HSE06-D3(BJ)//r2SCAN+rVV10 gives the reaction Si3H8(g) → Si2H5* + SiH3* (dissociative adsorption) at the two atoms of one dimer (bare Si and bare Si) on otherwise Cl-covered Si(001)-2×1 (2.36 nm² cell) (remark: its k-points omit Γ, so the gap may be too wide) a calculated thin-slab Eg including surface states prior to reaction of 1.56 eV, a highest occupied level of the slab relative to the vacuum level before the reaction of -6.31 eV, a lowest unoccupied eigenvalue of the slab prior to the step (E_vac = 0) of -4.75 eV, a calculated transition-state bandgap of the thin slab with surface states included of 1.65 eV and a calculated HOMO–LUMO gap of the thin slab with adsorbed reaction products (including surface states) of 2.29 eV.
HSE06-D3(BJ)//r2SCAN+rVV10 predicts that the etch step (*O)2SiF2 + CH3F(g) → (*O)SiF3 + *OCH3 (CH3F breaking the Si-O back bond; once the site has reacted with 1 HF) on a-SiO2 (4.1 OH/nm²) (Si site, starting coordination 2 F (1.57, 1.58 Å) + 2 O (1.60, 1.61 Å), rupture of the 1.61 Å bond, lateral cell area 1.45 nm²) (remark: one patch of a glass that a learned potential made; one site of one small amorphous model; the surface is metastable, as it has a lower form) has a calculated Eg of the thin slab before reaction, surface states included of 7.42 eV, a highest occupied level of the slab relative to the vacuum level before reaction of -8.96 eV, a vacuum-referenced lowest unoccupied eigenvalue of the slab prior to the step of -1.54 eV, a calculated transition-state bandgap of the thin slab with surface states of 4.27 eV and a calculated HOMO–LUMO gap of the thin slab with the reaction products adsorbed, including surface states of 6.96 eV.
HSE06-D3(BJ)//r2SCAN+rVV10 gives the etch step (*N)SiF3 + HF(g) + H2O(g) → *NH + H2O(g) + SiF4(g) (HF breaking the last Si-N back bond, with H2O as the proton's relay; once the site has reacted with 2 HF) on (0001) surface of β-Si3N4 terminated by OH (6.0 nm⁻²) and NH (6.0 nm⁻²) (cell area 1.50 nm²) (remark: one edge is a state of the slab's back; the surface is metastable, as it has a lower form) a calculated Eg of the thin slab before reaction, surface states included of 5.02 eV, a highest occupied level of the slab relative to the vacuum level before reaction of -7.11 eV, a vacuum-referenced lowest unoccupied eigenvalue of the slab prior to the step of -2.10 eV, a calculated E_LUMO − E_HOMO of the reacted thin slab (surface states counted, any gas product removed) of 5.02 eV, an E_HOMO − E_vac of the slab (after the step, any gaseous product desorbed) of -7.06 eV and an E_LUMO of the reacted slab (E_vac = 0, any gas product removed) of -2.03 eV.